Computed values

* 4H-silicon carbide, +3% biaxial strain in the (10-10) plane: DFT-PBEsol energy relative to the unstrained cell 29.75 meV/atom, mean in-plane stress, positive in tension 14.90 GPa
* Mg<sub>2</sub>GaPN<sub>4</sub> (Pmn2<sub>1</sub>, orthorhombic), +1.6% biaxial strain in the (001) plane: PBEsol+D3(BJ) calculated smallest direct gap 2.394 eV
* AgZnSbO<sub>4</sub> (I-4, tetragonal): DFT-r2SCAN formation energy -1.08 eV per atom
* orthorhombic CsPbBr3 (Pnma), -0.8% uniaxial strain along [010]: WC calculated smallest direct gap 2.958 eV